crystal & symmetry & method & distance to the next valence band [eV] \\
\hline
FeRuTe4 & #10 & r2SCAN & 0.65 \\